{"compound": "IrRu", "space_group": "Cm", "method": "HSEsol", "DOS near EF (about ±0.4 eV) [states/eV per atom]": 0.749}
{"compound": "GaSc3CN", "space_group": "P-3m1", "system": "W substituting for Sc (next to 3 C), 1 in every 18 substituted", "method": "r2SCAN+SOC", "DOS near EF (about ±0.4 eV) [states/eV per atom]": 0.365}
{"compound": "corundum-type V2O3", "system": "Cd substituting for vanadium, 1 in every 16 substituted", "method": "DFT-PBEsol", "remark": "doubtful", "DOS near EF (about ±0.4 eV) [states/eV per atom]": 0.662, "spin polarization around the Fermi energy [%]": 27.38, "net magnetic moment of the simulation cell (spin only) [Bohr magnetons]": 9.765, "largest local spin magnetic moment μ_spin [Bohr magnetons]": 1.224}
{"compound": "MgZr2Ti", "space_group": "P4/mmm", "method": "DFT-HSE06", "DOS near EF (about ±0.4 eV) [states/eV per atom]": 0.653}